Within r²SCAN+rVV10, the reaction C=C + HF → C(F)-CH of one molecule with one C=C bond in a-C:H with a hydrogen content of 36 at.% (simulation cell C₉₆H₅₄) (at one 1.34 Å bond picked for a low transition state, with the attacked C bonded to 3 C, and the double bond's other C to 1 H and 2 C at angles of 116° and 128° to the bond, in the product) (remark: the glass is a bond-switching model) is found to have a partial charge of the attacked carbon from Bader analysis of 0.46 e, a Bader charge of the double bond's other C of 0.00 e, a net Bader charge on the reacting molecule's F of -0.66 e and a Bader charge q(H) of the transferred atom of 0.06 e.